a-SiO$_2$ with an OH site density of 4.1 sites/nm², reaction O-H* + AlMe3 → O-AlMe2* + CH4 (AlMe3 = trimethylaluminium) at a full inhibitor layer of bis(dimethylamino)dimethylsilane (bound by SiMe2(NMe2)2 + H* → SiC4H12N* + C2H7N; 2.1 per nm²), 1.45 nm² supercell by r²SCAN+rVV10 (remark: one patch of a glass that a learned potential made; the slab has a lower form) → Bader charge of the reacting O atom at the transition state -1.58 e, Bader charge of the reacting H atom at the transition state 0.56 e, Bader charge of the reacting Al atom at the transition state 2.42 e, Bader charge of the reacting C atom at the transition state -0.70 e
hydroxylated m-ZrO$_2$($\bar{1}$11) surface (4.5 bridging OH/nm²), reaction O-H* + Ru(tmm)(CO)3 → O-Ru(CO)3(tmm·H)* (Ru(tmm)(CO)3 = tricarbonyl(trimethylenemethane)ruthenium) at a full inhibitor layer of butanethiol (bound by BuSH + OH* → C4H9S* + H2O; 3.0 per nm²), 1.33 nm² supercell by r²SCAN+rVV10 → Bader charge of the reacting O atom at the transition state -1.26 e, Bader charge of the reacting H atom at the transition state 0.26 e, Bader charge of the reacting Ru atom at the transition state 0.97 e, Bader charge of the reacting C atom at the transition state -0.25 e
a-Al$_2$O$_3$ with an OH site density of 7.2 sites/nm², reaction O-H* + MoCl5 → O-MoCl4* + HCl at a full inhibitor layer of acetylacetone (enol) (bound by Hacac + OH* → C5H7O2* + H2O; 3.6 per nm²), less one molecule per cell,, 1.11 nm² supercell by r²SCAN+rVV10 (remark: one patch of a glass that a learned potential made; the slab has a lower form) → Bader charge of the reacting O atom at the transition state -0.97 e, Bader charge of the reacting H atom at the transition state 0.56 e, Bader charge of the reacting Mo atom at the transition state 2.21 e, Bader charge of the reacting Cl atom at the transition state -0.62 e
fully OH-covered 4H-SiC(0001) with one OH on each top Si site, reaction O-H* + Ru(EtCp)2 → O-Ru(EtCp)* + EtCpH (Ru(EtCp)2 = bis(ethylcyclopentadienyl)ruthenium), 0.98 nm² supercell by r²SCAN+rVV10 (remark: crowded by its periodic images; on the hexagonally stacked one of this polytype's two terraces; the saddle covers only part of the step) → Bader charge of the reacting O atom at the transition state -1.52 e, Bader charge of the reacting H atom at the transition state 0.11 e, Bader charge of the reacting Ru atom at the transition state 0.80 e
β-Si3N4(0001) with 6.0 OH and 6.0 NH per nm², reaction O-H* + RuCpEt(CO)2 → O-RuEt(CO)2* + CpH (RuCpEt(CO)2 = dicarbonyl(cyclopentadienyl)(ethyl)ruthenium), 1.50 nm² cell by r²SCAN+rVV10 (remark: the slab has a lower form) → Bader charge of the reacting O atom at the transition state -1.46 e, Bader charge of the reacting H atom at the transition state 0.42 e, Bader charge of the reacting Ru atom at the transition state 0.94 e
clean monoclinic HfO$_2$($\bar{1}$11), reaction HfCl4 → HfCl3* + Cl* (dissociative adsorption), 1.31 nm² surface cell by r²SCAN+rVV10 → Bader charge of the reacting O atom at the transition state -1.29 e, Bader charge of the reacting Cl atom at the transition state -0.70 e
hydroxylated (010) surface of β-Ga$_2$O$_3$ with terminal and bridging OH densities of 5.8 and 5.8 nm⁻², respectively, reaction O-H* + (O)2GaMe* → (O)3Ga* + CH4 (later ligand exchange; following O-H* + GaMe3 → O-GaMe2* + CH4 and then O-H* + O-GaMe2* → (O)2GaMe* + CH4; the grafted Ga is bonded to two O and two OH of the surface), 1.37 nm² surface cell by r²SCAN+rVV10 → Bader charge of the reacting O atom at the transition state -1.29 e, Bader charge of the reacting H atom at the transition state 0.42 e, Bader charge of the reacting Ga atom at the transition state 1.92 e, Bader charge of the reacting C atom at the transition state -0.46 e
a-Ta$_2$O$_5$ with an OH site density of 4.7 sites/nm², reaction O-H* + HfCp2Me2 → O-Hf(C5H5)2Me* + CH4 (HfCp2Me2 = bis(cyclopentadienyl)dimethylhafnium), 1.27 nm² supercell by r²SCAN+rVV10 (remark: one patch of a glass that a learned potential made; the saddle covers only part of the step; the slab has a lower form) → Bader charge of the reacting O atom at the transition state -1.14 e, Bader charge of the reacting H atom at the transition state 0.49 e, Bader charge of the reacting Hf atom at the transition state 2.17 e, Bader charge of the reacting C atom at the transition state -0.50 e